Simulation summary

Within PBE+D3(BJ), titanium at the zirconium position in ZrCl3 [P6_3/mcm] (site fraction 1/6) is found to have a cell parameter a of 6.289 Å, a lattice constant c of 5.961 Å, a mean dopant–neighbour distance over the 6 closest atoms of 2.461 Å and a change in average atomic volume of -1.206 %.
Within DFT-PBEsol, WN [P6_3/mmc] is found to have a cell parameter a of 2.832 Å and a lattice constant c of 11.49 Å.
Experiment gives ZnS (phase not stated) a density of 4.1 g/cm³ (Ag-activated, small amount). Within DFT-r2SCAN, ZnS [P4_2/mnm] is found to have a cell parameter a of 6.543 Å, a lattice constant c of 3.836 Å, a D_calc of 3.941 g/cc, a mean distance to the closest neighbouring atom of 2.304 Å and a shortest interatomic distance of 2.304 Å.
Platinum at the palladium position in NiAs-type PdSb (site fraction 1/16) was studied in DFT-PBEsol, where its cell parameter a equals 4.090 Å, its lattice constant c equals 5.576 Å, its mean dopant–neighbour distance over the 8 closest atoms equals 2.756 Å and its change in average atomic volume equals 0.105 %.
Within rVV10, Br substituting for Se in 2H-WSe2 [P63/mmc] (1 in 16) is found to have a cell parameter a of 3.348 Å, a lattice constant c of 13.20 Å, a mean dopant–neighbour distance over the 3 closest atoms of 2.690 Å and a change in average atomic volume of -0.102 %.
Cd2PI [R3m] was studied in PBE+D3(BJ), where its cell parameter a equals 4.369 Å and its lattice constant c equals 22.59 Å.
Ga2Al3P3As2 [Imm2] was studied in DFT-PBE, where its cell parameter a equals 3.959 Å, its cell length b equals 19.78 Å and its lattice constant c equals 5.594 Å.
Ti substituting for Sc (site 2 of 2) in YSc2In2N5 [I4mm] (10% Ti) was studied in DFT-PBEsol, where its cell parameter a equals 3.273 Å, its lattice constant c equals 23.16 Å, its mean dopant–neighbour distance over the 6 closest atoms equals 2.203 Å and its change in average atomic volume equals -0.368 %.
Al3NP2 [P3m1] was studied in DFT-PBEsol, where its cell parameter a equals 3.604 Å, its lattice constant c equals 8.978 Å, its D_calc equals 2.579 g/cc, its mean distance to the closest neighbouring atom equals 2.131 Å and its shortest interatomic distance equals 1.895 Å.
Fluorine at the oxygen position (site 1 of 3) in ordered Ge0.25Si0.75O2 [C2/m] (12.5% F doping) was studied in DFT-PBE, where its cell parameter a equals 8.785 Å, its cell length b equals 5.608 Å, its lattice constant c equals 4.450 Å, its mean dopant–neighbour distance over the 3 closest atoms equals 1.990 Å and its change in average atomic volume equals 8.121 %.
Antimony at the arsenic position (next to 3 Al and 1 Ga) in Ga4Al3BN4As4 [P3m1] (site fraction 1/8) was studied in DFT-PBEsol, where its cell parameter a equals 7.058 Å, its lattice constant c equals 5.871 Å, its mean dopant–neighbour distance over the 4 closest atoms equals 2.522 Å and its change in average atomic volume equals 1.814 %.
Within DFT-PBE, HfN [I4/mmm] (at a (001) biaxial strain of +0.75%) is found to have a cell parameter a of 3.240 Å and a lattice constant c of 4.535 Å.
Within DFT-PBEsol, SrEuMg4Sb4 [P2/m] is found to have a cell parameter a of 7.630 Å, a cell length b of 4.694 Å, a lattice constant c of 8.099 Å and a β (conventional cell) of 90.07 deg.
HfTi2N3 [I4/mmm] was studied in DFT-PBEsol, where its cell parameter a equals 3.058 Å, its lattice constant c equals 12.98 Å, its D_calc equals 8.649 g/cc, its mean distance to the closest neighbouring atom equals 2.089 Å and its shortest interatomic distance equals 2.053 Å.
Within DFT-r2SCAN, InAl5P6 [P3m1] is found to have a cell parameter a of 3.909 Å and a lattice constant c of 19.32 Å.
Within DFT-PBE, ordered Sn0.5Si0.5O2 [I4_1/amd] is found to have a cell parameter a of 6.560 Å and a lattice constant c of 6.134 Å.